Computed values

monoclinic hafnium oxide, defect pair of lithium at an interstitial site and a substitutional yttrium impurity at the hafnium site (Li<sub>i</sub>–Y<sub>Hf</sub>), charge +1, spin 1/2, about C1 symmetry, nucleus: O with 2 Hf at 2.10 to 2.23 Å and 1 Y at 2.28 Å, with the most spin
functional: r2SCAN on HSE06 geometries
remark: a lower, rearranged state exists
quadrupole coupling eQVzz/h of ¹⁷O: -11.3 MHz
net spin on the atom (in its Voronoi cell): 0.640 electrons

alpha-Al2O3 (R-3c), Ga on Al's site next to Mg on Al's site, charge +1, spin 1, about C1 symmetry, nucleus: O with 3 Al at 1.88 to 2.06 Å and 1 Mg at 2.34 Å, with the most spin
functional: r2SCAN on HSE06 geometries
quadrupole coupling eQVzz/h of ¹⁷O: -9.69 MHz
net spin on the atom (in its Voronoi cell): 0.603 electrons